Mo native oxide, modeled as a-MoO3 with 4.1 OH/nm², reaction O-H* + MoCl5 → O-MoCl4* + HCl at a full inhibitor layer of aniline (bound by aniline + OH* → C6H6N* + H2O; 2.7 per nm²), less one molecule per cell,, 1.46 nm² cell, gas at 10 Pa / transition-state theory on optB88-vdW//r2SCAN+rVV10 (remark: not checked against measurements; from a constrained structure, not a true saddle; one patch of a glass that a learned potential made; the constraint may raise the top; the separated products may be too high; with estimated vibrations) / log10(r_net / s⁻¹) per site at 250 °C, competing reactions neglected: 2.9 / log10(r_net / s⁻¹) per site at 400 °C, competing reactions neglected: 4.0 / log10(r_net / s⁻¹) per site at 550 °C, competing reactions neglected: 3.8
HCOO adlayer on the Mo(321) surface, 1.11 nm² cell / rev-vdW-DF2 (remark: at best metastable in rev-vdW-DF2; a forced packing, past saturation) / E_f/adsorbate (mean) at 13.5 per nm², gas references H2O, CH4 and H2: 1.25 eV
CClI2⁺ formation from gas-phase CClI3 (e⁻ + CClI3 → CClI2⁺ + I + 2e⁻) / r2SCAN-D4//ωB97X-D3(BJ) / thermochemical threshold at 0 K: 8.96 eV
formation of Hhfac* and HCOO* from hfac* and HCOOH* on Rh(111), Hhfac: hexafluoroacetylacetone (enol), hfac: hexafluoroacetylacetonate / r2SCAN+rVV10//rev-vdW-DF2 (remark: the same calculation in rev-vdW-DF2 missed its lab check; a lower minimum lies just before the saddle; the slab's lower magnetic state isn't used; the top lies below the separated reactants or products) / barrier height from the separately adsorbed reactants: -0.08 eV